DFT results

Ag7Pd2 [P-31m, #162], (10-10)-oriented surface, 8.5 Å slab | LDA (remark: doubtful: it includes the strain energy of another functional's geometry) | surface energy per unit area: 1.73 J/m^2
BiSbSe2Te [R3m, #160] | r²SCAN+D4 | electron effective mass: 0.13 m0
Ni2W, (110)-oriented slab, roughly 11 Å in thickness, a {111} face of the cubic parent, outermost nickel substituted with iron | r2SCAN | magnetic moment: 0.55 μB per atom
Ni3Pt2Co2 [C2/m, #12], (100)-oriented surface, 8.0 Å slab | PBEsol | magnetic moment: 0.96 μB per atom